DFT results

Mn3As2O8 (P2_1/c)
functional: r2SCAN+U
bulk modulus: 80 GPa